An O atom (bonded to 4 In; 3.28 Å from the defect) at an O vacancy (charge +2; the missing O was bonded to 1 In, 1 Ga and 2 Zn; nearest metals Zn at 2.2 Å, Zn at 2.4 Å, In at 2.4 Å, Ga at 3.0 Å and In at 3.6 Å) in InGaZnO<sub>4</sub> (amorphous) was studied in LAK on r²SCAN geometries (remark: such values missed their lab check; a learned potential made the glass; includes a lasting rearrangement of the glass), where its ¹⁷O quadrupole coupling C_Q (eQV_zz/h) equals -2.53 MHz.
An O atom (bonded to 1 In and 2 Ga at 1.88 to 2.04 Å) in amorphous mixed oxide of indium, gallium and zinc in the atomic proportions 1:2:1 (defect-free, quenched sample 4) was studied in HSE06 on r²SCAN geometries (remark: such values missed their lab check; a learned potential made the glass), where its ¹⁷O quadrupole coupling C_Q (eQV_zz/h) equals 3.74 MHz.
An O atom (bonded to 1 In and 2 Ga at 1.84 to 2.17 Å) in amorphous mixed oxide of indium, gallium and zinc in the atomic proportions 1:3:2 (defect-free, quenched sample 7) was studied in LAK on r²SCAN geometries (remark: such values missed their lab check; a learned potential made the glass), where its ¹⁷O quadrupole coupling C_Q (eQV_zz/h) equals 4.86 MHz.
Within HSE06 on r²SCAN geometries, an O atom (bonded to 2 In, 1 Ga and 1 Zn at 1.94 to 2.38 Å) in amorphous mixed oxide of indium, gallium and zinc in the atomic proportions 4:2:3 (defect-free, quenched sample 4) (remark: such values missed their lab check; a learned potential made the glass) is found to have a ¹⁷O quadrupole coupling C_Q (eQV_zz/h) of 3.28 MHz.